First-principles data

crystal; case; functional; remark; 0 K thermochemical threshold energy [eV]
gas-phase dissociative electron attachment e⁻ + TaCl(OMe) → Ta(OMe)⁻ + Cl; -; r2SCAN-D4//ωB97X-D3(BJ); "not checked against measurements; a ground state's spin is unsure"; 5.17
gas-phase ion-pair formation e⁻ + Hf(OMe)4(NCMe) → Hf(OMe)4⁻ + MeCN⁺ + e⁻; NCMe: acetonitrile; r2SCAN-D4//ωB97X-D3(BJ); not checked against measurements; 12.61
reaction Zr(SH)2(g) + e⁻ → Zr(SH)⁺(g) + SH(g) + 2e⁻; -; B2GP-PLYP-D3(BJ)//ωB97X-D3(BJ); "not checked against measurements; a ground state's spin is unsure"; 10.48
gas-phase ion-pair dissociation e⁻ + NbF3Cl2 → NbF2Cl2⁺ + F⁻ + e⁻; -; B2GP-PLYP-D3(BJ)//ωB97X-D3(BJ); not checked against measurements; 9.49
electron-attachment-induced cleavage of vapor-phase POBr into neutral PBr and the atomic oxygen anion; -; B2GP-PLYP-D3(BJ)//ωB97X-D3(BJ); not checked against measurements; 4.98
the gas-phase dissociative ionization e⁻ + SiHClI2 → SiHClI⁺ + I + 2 e⁻; -; CCSD(T)//ωB97X-D3(BJ); not checked against measurements; 10.53
POF + F⁺ + 2e⁻ channel in the electron ionization of gas-phase POF2; -; B2GP-PLYP-D3(BJ)//ωB97X-D3(BJ); not checked against measurements; 20.55
electron-attachment-induced cleavage of vapor-phase CF3NF2 into neutral NF2CF2 and the atomic fluorine anion; parent molecule: pentafluoromethylamine; B2GP-PLYP-D3(BJ)//ωB97X-D3(BJ); not checked against measurements; 1.91
gas-phase dissociative electron attachment e⁻ + InCl2(NHtBu) → InCl2 + NHtBu⁻; -; ωB97M-V//ωB97X-D3(BJ); not checked against measurements; 2.02
polar dissociation of an isolated Si(O)H2 molecule by electron impact to isomerized Si(O)H⁺ and H⁻; -; B2GP-PLYP-D3(BJ)//ωB97X-D3(BJ); not checked against measurements; 9.23
the gas-phase dissociative ionization e⁻ + SOF → SO + F⁺ + 2 e⁻; -; B2GP-PLYP-D3(BJ)//ωB97X-D3(BJ); not checked against measurements; 20.90
gas-phase dissociative electron attachment e⁻ + Mn(MeCp)(CO)3 → Mn(CO)3⁻ + MeCp; -; B2GP-PLYP-D3(BJ)//ωB97X-D3(BJ); "not checked against measurements; the double hybrid and the other functionals disagree; a ground state's spin is unsure"; 5.80
the gas-phase ion-pair formation e⁻ + BEt → B⁻ + C2H5⁺ + e⁻; -; PBE0-D3(BJ)//ωB97X-D3(BJ); not checked against measurements; 11.38
MoF3 + H⁺ + 2e⁻ channel in the electron ionization of gas-phase MoHF3; -; B2GP-PLYP-D3(BJ)//ωB97X-D3(BJ); not checked against measurements; 15.96
electron-attachment-induced cleavage of vapor-phase BHI2 into neutral BI2 and the atomic hydrogen anion; -; CCSD(T)//ωB97X-D3(BJ); not checked against measurements; 3.56
electron-attachment-induced cleavage of vapor-phase TaH2Cl2 into neutral TaH2Cl and the atomic chlorine anion; -; B2GP-PLYP-D3(BJ)//ωB97X-D3(BJ); not checked against measurements; 1.58
gas-phase ion-pair formation e⁻ + Si(vinyl)Cl → Si(vinyl)⁺ + Cl⁻ + e⁻; -; PBE0-D3(BJ)//ωB97X-D3(BJ); not checked against measurements; 7.80
the gas-phase ion-pair formation e⁻ + Hdmae → NMe2⁻ + CH2CH2OH⁺ (rearranged) + e⁻; parent molecule: 2-dimethylaminoethanol; r2SCAN-D4//ωB97X-D3(BJ); not checked against measurements; 9.06
gas-phase dissociative ionization e⁻ + Sb(vinyl)Cl2 → Sb(vinyl)Cl⁺ + Cl + 2 e⁻; -; B2GP-PLYP-D3(BJ)//ωB97X-D3(BJ); not checked against measurements; 11.04
the gas-phase dissociative electron attachment e⁻ + EtCOOH → C2H5⁻ + HOCO; parent molecule: propionic acid; PBE0-D3(BJ)//ωB97X-D3(BJ); not checked against measurements; 4.29
CFICF + F⁺ + 2e⁻ channel in the electron ionization of gas-phase C2F3I; parent molecule: trifluoroiodoethylene; r2SCAN-D4//ωB97X-D3(BJ); -; 22.76
gas-phase dissociative ionization e⁻ + TaCl(NMe2) → Ta(NMe2) + Cl⁺ + 2 e⁻; -; r2SCAN-D4//ωB97X-D3(BJ); "not checked against measurements; a ground state's spin is unsure"; 18.21
gas-phase dissociative electron attachment e⁻ + Hacnac → acnac⁻ + H; parent molecule: 4-methylamino-3-penten-2-one, acnac: the neutral radical of the 4-methylamino-3-penten-2-onato ligand; B2GP-PLYP-D3(BJ)//ωB97X-D3(BJ); not checked against measurements; 1.73
gas-phase dissociative electron attachment e⁻ + Hf(NMe2)3(OiPr) → Hf(NMe2)2(OiPr) + NMe2⁻; -; ωB97M-V//ωB97X-D3(BJ); not checked against measurements; 3.64